Simulation summary

Fm-3m Yb (110) grown on P63/mcm Hf5Si3 (10-10) was studied in r²SCAN+rVV10, where its work per unit area to separate the interface into two free surfaces equals 2.27 J/m2, its minimum interfacial distance equals 2.82 Å and its work function difference (Yb minus Hf5Si3) equals -1.71 eV.

Within r²SCAN+rVV10, Fdd2 TiP2S6(110) on R-3m ScAlCO(01-12) is found to have a work per unit area to separate the interface into two free surfaces of 0.61 J/m2, a minimum interfacial distance of 2.32 Å and an interfacial dipole energy of 1.88 eV.

Pb(111) on Ta2Si(101) (CuAl2 structure) was studied in r²SCAN+rVV10, where its reversible work per unit area to separate the interface into two free surfaces equals 1.91 J/m2, its Wad (capped at 2γ_metal) equals 0.93 J/m2, its wetting angle θ equals 0 ° and its interface spacing equals 2.16 Å.

the interface between Ni (111) and Ga2O3 (11−20) (corundum type) was studied in r²SCAN+rVV10 (remark: this method failed a lab check: a work of adhesion's change between two substrates), where its reversible work per unit area to separate the interface into two free surfaces equals 1.55 J/m2, its Wad (capped at 2γ_metal) equals 1.55 J/m2 and its wetting angle θ equals 112 °.